[r2SCAN+D3(BJ)-ATM] triclinic Br2 S2 Zr1 in P-1: hole conductivity effective mass (directional harmonic mean) = 1.719 m0
[PBEsol] monoclinic Cd4 Mg3 S2 Te6 Zn1 in Cm: hole conductivity effective mass (directional harmonic mean) = 0.294 m0, formation energy referenced to the P3m1 phases of Cd2Zn2STe3 and Cd2Mg2STe3 = -20.61 meV per atom
[PBEsol] KRb3Cu2Au2Cl4Br8 in P-4m2: hole conductivity effective mass (directional harmonic mean) = 0.214 m0
[LDA] rhombohedral Ag1 F6 K1 in R-3m (remark: doubtful): hole conductivity effective mass (directional harmonic mean) = 3.129 m0
[PBEsol] monoclinic Se2 Te1 Y2 in C2/m: hole conductivity effective mass (directional harmonic mean) = 0.315 m0
[TM] FeC6Sn2N6 in P-3: hole conductivity effective mass (directional harmonic mean) = 2.917 m0
[vdW-DF-cx] cubic C7 Sn1 in P-43m: hole conductivity effective mass (directional harmonic mean) = 0.372 m0, Voigt–Reuss–Hill shear modulus = 191.9 GPa, modulus of elasticity (Hill average) = 465.7 GPa, max. Γ phonon freq. (computed cell) = 1154 cm⁻¹, alloy formation energy referenced to the Fd-3m phases of tin and carbon = 1303 meV per atom, ν_VRH = 0.213
[r2SCAN+rVV10] rhombohedral O3 Sn1 Zr1 in R-3: hole conductivity effective mass (directional harmonic mean) = 0.573 m0
[BEEF-vdW] V4CrTe4 in I4/m (remark: doubtful: the gap is so narrow that the bands may be inverted): hole conductivity effective mass (directional harmonic mean) = 0.567 m0
[LDA] monoclinic B2 Ca1 F8 in C2/m (remark: doubtful): hole conductivity effective mass (directional harmonic mean) = 5.192 m0
[r2SCAN+rVV10] monoclinic Cd4 S3 Te1 in Cm (remark: doubtful): hole conductivity effective mass (directional harmonic mean) = 0.341 m0
[BLYP] PbZn2CdSSe3 in Pmm2 (remark: doubtful): hole conductivity effective mass (directional harmonic mean) = 0.781 m0
[HISS] monoclinic Cl3 K1 Mn1 in P21/m (remark: not the ground state; doubtful): hole conductivity effective mass (directional harmonic mean) = 1.327 m0
[mTASK] orthorhombic Li1 P1 Sr1 in Pnma: hole conductivity effective mass (directional harmonic mean) = 0.539 m0
[PBEsol] K2PdS2 in Cmc21 (remark: doubtful): hole conductivity effective mass (directional harmonic mean) = 1.450 m0
[PBEsol] orthorhombic Ba6 Hf3 O14 Zr1 in Amm2 (remark: doubtful): hole conductivity effective mass (directional harmonic mean) = 1.417 m0
[rVV10] orthorhombic Se4 Sn1 Zr1 in Cmc21, free-standing 2D crystal, 2-layer-thick film: hole conductivity effective mass (directional harmonic mean) = 0.432 m0
[rMS-RPBEl] Sb2S2Te in R-3m: hole conductivity effective mass (directional harmonic mean) = 0.617 m0
[r²SCAN] trigonal Rb6 Se5 Te1 in P31m: hole conductivity effective mass (directional harmonic mean) = 1.764 m0
[r²SCAN] monoclinic Al5 As8 Bi2 Ga1 In4 in C2: hole conductivity effective mass (directional harmonic mean) = 0.104 m0, formation energy referenced to the I-4m2 phases of In2Al3As4Bi and In2Ga3As4Bi = -2.306 meV per atom
[PBEsol] rhombohedral Ca2 In4 O9 Sr1 in R32 (remark: doubtful): hole conductivity effective mass (directional harmonic mean) = 1.937 m0
[PBEsol] tetragonal Al1 Na1 Po2 in I4/mcm (remark: doubtful): hole conductivity effective mass (directional harmonic mean) = 0.374 m0
[PBEsol+D3(BJ)] rhombohedral Mg1 S4 Te1 Zn4 in R3m: hole conductivity effective mass (directional harmonic mean) = 0.290 m0
[PBEsol+U+SOC] Cr2AsPS8 in Cm: hole conductivity effective mass (directional harmonic mean) = 0.935 m0, maximum spin magnetic moment on a single atom = 3.210 μB, largest magnitude of the atomic orbital moment μL = 0.022 μB
[r²SCAN] rhombohedral Hf1 Mg2 O6 Ti1 in R3: hole conductivity effective mass (directional harmonic mean) = 1.919 m0
[r²SCAN] BaSrMgSi2O7 in P21 (remark: doubtful): hole conductivity effective mass (directional harmonic mean) = 4.648 m0
[HSE06] monoclinic Cs4 Ir1 S4 in C2/m (remark: not the ground state): hole conductivity effective mass (directional harmonic mean) = 2.539 m0, maximum spin magnetic moment on a single atom = 1.448 μB
[rVV10] BiSF in Pnma, sheet, 2 layers: hole conductivity effective mass (directional harmonic mean) = 2.006 m0
[mTASK] monoclinic Nb1 Rb6 Se6 Ta1 Te2 in Cm: hole conductivity effective mass (directional harmonic mean) = 1.794 m0
[PBEsol] trigonal Cl6 Ir1 Mg1 Rb1 in P312 (remark: doubtful): hole conductivity effective mass (directional harmonic mean) = 3.197 m0
[mBEEF] trigonal Ca2 N2 Sr1 in P-3m1: hole conductivity effective mass (directional harmonic mean) = 1.554 m0
[r²SCAN] Ga2ScAlO6 in R3: hole conductivity effective mass (directional harmonic mean) = 2.056 m0, Voigt–Reuss–Hill shear modulus = 103.4 GPa, modulus of elasticity (Hill average) = 268.5 GPa, formation energy referenced to the R3c phases of GaAlO3 and GaScO3 = 16.65 meV per atom, ν_VRH = 0.298, vL (polycrystal) = 8.356 km/s